DFT results

r²SCAN gives Ca₂LaNi₄Al₂ (C2/m, monoclinic) a Ca 3d projected DOS at the Fermi level (states/eV per Ca atom) of 0.29, a La 5d projected DOS at the Fermi level (states/eV per La atom) of 0.63, a La 4f projected DOS at the Fermi level (states/eV per La atom) of 0.088, a Ni 3d projected DOS at the Fermi level (states/eV per Ni atom) of 0.45 and an Al 3p projected DOS at the Fermi level (states/eV per Al atom) of 0.66.

r²SCAN gives Y₂PdPt₃Al₄ (P-4m2, tetragonal) an Y 4d projected DOS at the Fermi level (states/eV per Y atom) of 1.07, a Pd 4d projected DOS at the Fermi level (states/eV per Pd atom) of 0.43, a Pt 5d projected DOS at the Fermi level (states/eV per Pt atom) of 0.35 and an Al 3p projected DOS at the Fermi level (states/eV per Al atom) of 0.64.

r²SCAN gives Y₄PtS₂ (Cmcm, orthorhombic) an Y 4d projected DOS at the Fermi level (states/eV per Y atom) of 0.62, a Pt 5d projected DOS at the Fermi level (states/eV per Pt atom) of 0.14 and a S 3p projected DOS at the Fermi level (states/eV per S atom) of 0.057.

r²SCAN predicts that Ni₆SbSe₂ (I4mm, tetragonal) has a Ni 3d projected DOS at the Fermi level (states/eV per Ni atom) of 0.65, a Sb 5s projected DOS at the Fermi level (states/eV per Sb atom) of 0.032, a Sb 5p projected DOS at the Fermi level (states/eV per Sb atom) of 0.32 and a Se 4p projected DOS at the Fermi level (states/eV per Se atom) of 0.41.

r2SCAN+rVV10 gives Ca₂NiGa (R3m, rhombohedral) a Ca 3d projected DOS at the Fermi level (states/eV per Ca atom) of 0.46, a Ni 3d projected DOS at the Fermi level (states/eV per Ni atom) of 0.55, a Ga 4s projected DOS at the Fermi level (states/eV per Ga atom) of 0.053 and a Ga 4p projected DOS at the Fermi level (states/eV per Ga atom) of 1.08.

r²SCAN predicts that Ti₃BBi (P6₃/mmc, hexagonal) has a Ti 3d projected DOS at the Fermi level (states/eV per Ti atom) of 0.56, a B 2p projected DOS at the Fermi level (states/eV per B atom) of 0.064, a Bi 6s projected DOS at the Fermi level (states/eV per Bi atom) of 0.009 and a Bi 6p projected DOS at the Fermi level (states/eV per Bi atom) of 0.060.

r²SCAN predicts that TaRhAl₂ (P4/mmm, tetragonal) has a Ta 5d projected DOS at the Fermi level (states/eV per Ta atom) of 0.50, a Rh 4d projected DOS at the Fermi level (states/eV per Rh atom) of 0.35 and an Al 3p projected DOS at the Fermi level (states/eV per Al atom) of 0.13.

r²SCAN gives LaNi₂Sn₂ (P4/nmm, tetragonal) a La 5d projected DOS at the Fermi level (states/eV per La atom) of 0.78, a La 4f projected DOS at the Fermi level (states/eV per La atom) of 0.090, a Ni 3d projected DOS at the Fermi level (states/eV per Ni atom) of 0.62, a Sn 5s projected DOS at the Fermi level (states/eV per Sn atom) of 0.036 and a Sn 5p projected DOS at the Fermi level (states/eV per Sn atom) of 0.39.

r²SCAN predicts that La₂Pd₄ZnAl₃ (P-4m2, tetragonal) has a La 5d projected DOS at the Fermi level (states/eV per La atom) of 1.16, a La 4f projected DOS at the Fermi level (states/eV per La atom) of 0.10, a Pd 4d projected DOS at the Fermi level (states/eV per Pd atom) of 0.22, a Zn 3d projected DOS at the Fermi level (states/eV per Zn atom) of 0.012 and an Al 3p projected DOS at the Fermi level (states/eV per Al atom) of 0.84.

r²SCAN predicts that Sr₂Ir₂In (Immm, orthorhombic) has a Sr 4d projected DOS at the Fermi level (states/eV per Sr atom) of 0.19, an Ir 5d projected DOS at the Fermi level (states/eV per Ir atom) of 0.43, an In 5s projected DOS at the Fermi level (states/eV per In atom) of 0.015 and an In 5p projected DOS at the Fermi level (states/eV per In atom) of 0.29.

r²SCAN predicts that Rh₄Zn₃Ge (P4/mmm, tetragonal) has a Rh 4d projected DOS at the Fermi level (states/eV per Rh atom) of 0.42, a Zn 3d projected DOS at the Fermi level (states/eV per Zn atom) of 0.012, a Ge 4s projected DOS at the Fermi level (states/eV per Ge atom) of 0.028 and a Ge 4p projected DOS at the Fermi level (states/eV per Ge atom) of 0.13.

r²SCAN predicts that La₄PdN (C2/c, monoclinic) has a La 5d projected DOS at the Fermi level (states/eV per La atom) of 1.11, a La 4f projected DOS at the Fermi level (states/eV per La atom) of 0.11, a Pd 4d projected DOS at the Fermi level (states/eV per Pd atom) of 0.18 and a N 2p projected DOS at the Fermi level (states/eV per N atom) of 0.12.

r²SCAN predicts that ZrPtAg (I4mm) has a Zr 4d projected DOS at the Fermi level (states/eV per Zr atom) of 0.60, a Pt 5d projected DOS at the Fermi level (states/eV per Pt atom) of 0.14 and an Ag 4d projected DOS at the Fermi level (states/eV per Ag atom) of 0.023.

r²SCAN predicts that Sr₂RhTiO₆ (C2/m, monoclinic) has a Sr 4d projected DOS at the Fermi level (states/eV per Sr atom) of 0.038, a Rh 4d projected DOS at the Fermi level (states/eV per Rh atom) of 1.49, a Ti 3d projected DOS at the Fermi level (states/eV per Ti atom) of 0.030 and an O 2p projected DOS at the Fermi level (states/eV per O atom) of 0.22.

r2SCAN+rVV10 predicts that Ba₃La₂PuTe₆ (C2/m, monoclinic) has a Te 5p projected DOS at the Fermi level (states/eV per Te atom) of 0.062.

r²SCAN gives TiNb₂C₂ (C2/c, monoclinic) a Ti 3d projected DOS at the Fermi level (states/eV per Ti atom) of 0.92, a Nb 4d projected DOS at the Fermi level (states/eV per Nb atom) of 1.01 and a C 2p projected DOS at the Fermi level (states/eV per C atom) of 0.10.